Calculated properties

CaMg2I6, sheet / DFT (PBEsol) / ionization potential (IP): 6.43 eV
orthorhombic MoCo2B4 (Immm, no. 71), uniaxial strain ε = -3% along [001] / DFT (PBE) / electronic DOS in a window of about ±0.2 eV centered on the Fermi energy: 0.269 states/eV per atom / E(ε) − E(0): 13.04 meV atom⁻¹ / longitudinal stress in uniaxial tension (+) or compression (−): -17.20 GPa
orthorhombic RbNiBO3 (P2_12_12_1, no. 19) / PBE+U / heat of formation: -2.11 eV atom⁻¹
rhombohedral K4MnPtF12 (R-3m, no. 166) / PET-OMat-S (machine-learned potential) / wavenumber of the lowest-lying optical phonon at the Brillouin zone centre (negative if imaginary): -35.42 cm⁻¹